First-principles data

Crystal  Symmetry  System  Functional  Remark  Calculated direct gap Eg,dir [eV]
C15H30InN3O3S3  P-1  at 1.5 GPa  HSE06+D3  doubtful: the cell isn't fully relaxed  4.974